Simulation summary

At the r2SCAN+U+rVV10 level, PbMoBr6 in C2/m shows a total magnetic moment per atom of 0.00 μ_B/atom.